Calculated properties

tetragonal BaRhIrSn2 (I-4m2) | r2SCAN | density of states within about 0.2 eV of the Fermi level 0.368 states/eV per atom | Drude plasma energy (mean over directions) 3.383 eV | Drude plasma energy (in the basal plane) 2.890 eV | Drude plasma energy (along c) 4.199 eV | resistivity times mean free path, ρλ (mean over directions) 27.49 10⁻¹⁶ Ω m² | resistivity times mean free path, ρλ (in the basal plane) 31.72 10⁻¹⁶ Ω m²
orthorhombic AuAs (Imma), in the AuP lattice | PBEsol | density of states within about 0.2 eV of the Fermi level 0.048 states/eV per atom
tetragonal CrFeIr2 (I-4m2) | LDA | density of states within about 0.2 eV of the Fermi level 1.187 states/eV per atom | mean Fermi velocity 3.526 10⁵ m/s | largest spin moment on one atom 0.000 μB
orthorhombic MgLiTe2 (Amm2) | r2SCAN | density of states within about 0.2 eV of the Fermi level 0.449 states/eV per atom | mean Fermi velocity 6.177 10⁵ m/s | Drude plasma energy (mean over directions) 4.143 eV | resistivity times mean free path, ρλ (mean over directions) 19.04 10⁻¹⁶ Ω m²
orthorhombic Lu2Zn2Al4SiGe (Amm2), in the La2Zn2Al4SiGe lattice | PBEsol | density of states within about 0.2 eV of the Fermi level 0.529 states/eV per atom
ZrMoSe3Te (P3m1) | LDA+SOC | density of states within about 0.2 eV of the Fermi level 0.297 states/eV per atom
tetragonal CoPt8 (I4/mmm) | r2SCAN (remark: doubtful: two programs disagree under PBEsol) | density of states within about 0.2 eV of the Fermi level 1.036 states/eV per atom
trigonal VMo2S5Se (P3m1) | LDA | density of states within about 0.2 eV of the Fermi level 0.373 states/eV per atom | largest spin moment on one atom 0.000 μB